Σ21 (111) twist grain boundary in diamond-cubic Si; r²SCAN; shortest Si-Si distance: 2.28 Å